First-principles data

Formula, Case, Theory, Remark, Height of the proposed path's energy maximum above the individually adsorbed products [eV], Peak energy of the proposed reaction pathway with respect to the gaseous reactant [eV]
dissociation of adsorbed H₂ into 2 H adatoms on Ru(0001) with C₂H₅ preadsorbed at 5.9 nm⁻², A = 1.02 nm², r²SCAN+rVV10//rev-vdW-DF2, "the same calculation in rev-vdW-DF2 missed its lab check on clean surfaces' barriers; getting through the layer probably has a higher barrier; no saddle, as the path falls straight to the products; the top lies below the separated reactants or products", 1.15, -0.25